DFT results

Compound; Symmetry; System; Theory; max(α_a, α_b, α_c) − min(α_a, α_b, α_c) for 300–1600 K (MD, universal ML potential) [ppm/K]
rock-salt TiN; Fm-3m; temperature: 1600; PET-MAD; 0.0